Task: estimate the LDA result for Y5Au4Al(110) [P4/mmm] (7.5-Å-thick slab).
Answer: work function 3.1 eV

Q: What does GGA-PBEsol give for a neutral Co-site vacancy in ScCoP [Pnma] (24 atoms per supercell, pure elements as reference)?
A: The formation energy is 1.6 eV.

Q: What does GGA-PBEsol give for a Sr atom occupying a Sc lattice site (site 1 of 2) in C-type Sc2O3 (1 out of 16)?
A: The substitution energy is 5.0 eV.

Q: What does r²SCAN give for a neutral vanadium-site vacancy (14-fold site) in Ti4V9 [R-3m] (52-atom supercell) (remark: doubtful: a label or description may not fit the structure that was computed)?
A: The mean outward shift of the defect site's first shell of neighbours is -0.464 Å.